Computed values

AgCd₂InSe₄ (Cm, #8); r2SCAN; cell volume per atom: 29 Å^3/atom
AgBa₂O₆Sb (I4/m, #87), +2.4% uniaxial strain along [001]; HSE06 (remark: doubtful: two programs disagree under PBEsol); orientationally averaged effective hole mass (harmonic average): 2.378 mₑ
L12 Pd₃Ti, +2.4% biaxial strain in the (111) plane, other dimensions held; TPSS (remark: doubtful: the average over energy may be far from the value at the Fermi level itself, and can even change the other way); electronic density of states near the Fermi level (within about 0.2 eV): 0.648 states/eV per atom; avg. Fermi velocity v_F: 1.931 10⁵ m/s
LaMnNP (P4/nmm, #129), no spin; HSE06; calculated energy band gap: 0.0 eV
K2O (P42/mnm); DD-PBE0; calculated E_g (direct): 2.783 eV
Co₂NiRhW₂ (C2, #5), +1.6% biaxial strain in the (001) plane; r2SCAN; unit cell dimension a: 4.555 angstrom; b-axis lattice constant: 8.050 angstrom; cell parameter along the c axis: 4.437 angstrom; ρ: 13.88 g/cc; mean nearest-neighbor separation: 2.572 angstrom; minimum distance from Co to its nearest neighbors: 2.552 angstrom
IrMg₂Pt₉ (P4/mmm, #123); vdW-DF2 (remark: doubtful: it includes the strain energy of another functional's geometry); ΔH_f: -0.3 eV/atom
Au₄Mg₃Mn (I4/mmm, #139), +2.25% biaxial strain in the (001) plane; vdW-DF-C09; magnetic moment per atom: 0.5 μB per atom